| Formula | System | Method | Remark | Result |
|---|---|---|---|---|
| wurtzite-type AlN with charge-balanced vacancy concentrations of 2.08% on the cation sublattice and 2.08% on the N sublattice | no applied stress or strain, Al47N47 cell, mono-domain | LDA | - | piezoelectric constant e33 1.68 C/m²; piezoelectric constant e31 -0.65 C/m²; piezoelectric constant e15 -0.34 C/m²; piezoelectric constant e31,f of a clamped film -1.20 C/m² |
| AlN (wurtzite), Mg content 8.33% and Hf content 8.33% of cation sites | film orientation (0001), -2% biaxial strain, single quasi-random Al40Mg4Hf4N48 supercell, mono-domain | LDA | not checked against measurements | piezoelectric constant e33 1.62 C/m²; piezoelectric constant e31 -0.81 C/m²; piezoelectric constant e15 -0.50 C/m²; piezoelectric constant e31,f of a clamped film -1.39 C/m² |
| wurtzite AlN with Zn on 8.33% of the cation sites and V on 4.17% of the cation sites | stress-free, one quasi-random Al42Zn4V2N48 cell, single domain | PBEsol | not checked against measurements | piezoelectric constant e33 1.50 C/m²; piezoelectric constant e31 -0.59 C/m²; piezoelectric constant e15 -0.31 C/m²; piezoelectric constant e31,f of a clamped film -1.08 C/m² |
| La,Ce-codoped polar orthorhombic (Pca2_1) HfO2 with La on 6.25% and Ce on 3.12% of the cation sites and compensating vacancies on 1.56% of the O sites | zero stress, single Hf29La2CeO63 SQS, single domain, axis 1 ∥ long axis, axis 3 ∥ P (fluorite reference) | LDA | not checked against measurements | piezoelectric constant e33 -1.49 C/m²; piezoelectric constant e31 -0.97 C/m²; piezoelectric constant e32 -1.27 C/m²; piezoelectric constant e15 -0.10 C/m²; piezoelectric constant e24 0.70 C/m² |
| HfO2:Y (Pca2₁, 6.25% cation-site substitution, 1.56% of O sites vacant for charge balance) | (001) film, 0% biaxial strain, Hf30Y2O63 SQS cell, single domain, axis 1 = long axis, axis 3 ∥ P (fluorite reference) | r2SCAN | not checked against measurements | piezoelectric constant e33 -1.21 C/m²; piezoelectric constant e31 -1.60 C/m²; piezoelectric constant e32 -1.38 C/m²; piezoelectric constant e15 -0.26 C/m²; piezoelectric constant e24 0.59 C/m² |
| AlN (wurtzite), Zn content 16.7% and Hf content 16.7% of cation sites | film orientation (0001), -3% biaxial strain, single quasi-random Al32Zn8Hf8N48 supercell, mono-domain | LDA | not checked against measurements | piezoelectric constant e33 1.58 C/m²; piezoelectric constant e31 -0.78 C/m²; piezoelectric constant e15 -0.59 C/m²; piezoelectric constant e31,f of a clamped film -1.43 C/m² |
| wurtzite GaN with Sc on 33.3% of the cation sites | (0001) film at 0% biaxial strain, one quasi-random Ga32Sc16N48 cell, single domain | PBEsol | not checked against measurements | piezoelectric constant e33 1.71 C/m²; piezoelectric constant e31 -0.54 C/m²; piezoelectric constant e15 -0.25 C/m²; piezoelectric constant e31,f of a clamped film -1.46 C/m² |
| AlN (wurtzite), Sr content 4.17% and Zr content 4.17% of cation sites | σ = 0, monodomain, single SQS configuration, Al44Sr2Zr2N48 | r2SCAN+rVV10 | not checked against measurements | piezoelectric constant e33 1.69 C/m²; piezoelectric constant e31 -0.59 C/m²; piezoelectric constant e15 -0.36 C/m²; piezoelectric constant e31,f of a clamped film -1.17 C/m² |
| ZrO2:Lu (Pca2₁, 6.25% cation-site substitution, 1.56% of O sites vacant for charge balance) | (111) film, -2% biaxial strain, Zr30Lu2O63 SQS cell, single domain, axis 1 = long axis, axis 3 ∥ P (fluorite reference) | PBEsol | not checked against measurements | piezoelectric constant e33 -1.80 C/m²; piezoelectric constant e31 -0.72 C/m²; piezoelectric constant e32 -1.78 C/m²; piezoelectric constant e15 -0.09 C/m²; piezoelectric constant e24 0.81 C/m² |
| Hf0.5Zr0.5O2:La (Pca2₁, 12.5% cation-site substitution, 3.12% of O sites vacant for charge balance) | (111) film, 0% biaxial strain, Hf14Zr14La4O62 SQS cell, single domain, axis 1 = long axis, axis 3 ∥ P (fluorite reference) | LDA | not checked against measurements; the polar phase is strongly distorted; functionals disagree widely | piezoelectric constant e33 -0.53 C/m² |
| polar orthorhombic (Pca21) HfO2 with V on 6.25% of the cation sites and N on 3.12% of the anion sites | zero stress, single Hf30V2O62N2 SQS, single domain, axis 1 ∥ long axis, axis 3 ∥ P (fluorite reference) | r2SCAN+rVV10 | not checked against measurements | piezoelectric constant e33 -1.71 C/m²; piezoelectric constant e31 -2.75 C/m²; piezoelectric constant e32 -2.00 C/m²; piezoelectric constant e15 -0.51 C/m²; piezoelectric constant e24 0.56 C/m² |
| ZrO2:La (Pca2₁, 6.25% cation-site substitution, 1.56% of O sites vacant for charge balance) | (001) film, +2% biaxial strain, Zr30La2O63 SQS cell, single domain, axis 1 = long axis, axis 3 ∥ P (fluorite reference) | PBEsol | not checked against measurements | piezoelectric constant e33 -2.14 C/m²; piezoelectric constant e31 -2.87 C/m²; piezoelectric constant e32 -2.15 C/m²; piezoelectric constant e15 -0.64 C/m²; piezoelectric constant e24 0.52 C/m² |